Computed values

At the DD-PBE0 on HSE06 geometries level, a hydrogen–lanthanum defect pair (H_i–La_Zr) in ordered Hf0.5Zr0.5O2 (space group Pc, no. 7) (polar orthorhombic phase, Hf and Zr in alternate (001) planes, charge +1, spin 1/2, about C1 symmetry, nucleus: La with 8 O at 2.30 to 2.91 Å and 1 H at 2.92 Å, part of the defect, 2.31 Å from the atom with the most spin) (remark: a lower, rearranged state exists; the isotropic part lacks core polarization) shows an isotropic HFCC for lanthanum-139 of 122 MHz and a ¹³⁹La dipolar hyperfine term A_dip (A∥ = A_iso + 2A_dip) of 49.7 MHz. According to r2SCAN on HSE06 geometries, substitutional tin on the lanthanum site in A-type La2O3 (charge -2, spin 1/2, about C1 symmetry, nucleus: La with 7 O at 2.34 to 3.05 Å, 3.67 Å from the atom with the most spin) (remark: this charge is never the stable one; the isotropic part lacks core polarization) has an isotropic HFCC for lanthanum-139 of 25.8 MHz and a ¹³⁹La dipolar hyperfine term A_dip (A∥ = A_iso + 2A_dip) of 5.15 MHz.